Q: What does SevenNet-l3i5 (machine-learned potential) give for RbAsCl3F (#1) (remark: doubtful: it relaxed to a cell whose proportions differ from the given one's by over 8%)?
A: The bulk modulus K is 9 GPa.

Q: What does HSE give for Ca4MgS5 (#71)?
A: The calculated bandgap is 3.52 eV.